DFT results

Within r2SCAN+rVV10, a single Ru adatom on 1 ML pseudomorphic Rh/Cu(111) (remark: not checked against measurements; functionals disagree on its spin; the slab's magnetism may be an artefact; the added element's arrangement is assumed) is found to have a hopping diffusion barrier in the easiest direction of 0.064 eV.